DFT results

Within WC, hexagonal LaZnSi (P63/mmc) is found to have a computed band gap of 0.00 eV.

GeSi5 (I-4m2) (-3% uniaxial strain along [110]) was studied in r²SCAN, where its computed band gap equals 0.31 eV.

Within AM05, monoclinic Cd4Zn2SeS3Te2 (C2) (-1.5% isotropic strain within the (001) plane) is found to have a computed band gap of 0.60 eV.

Within OFR2, trigonal Hf2Nb3N4 (P-3m1) is found to have a computed band gap of 0.00 eV.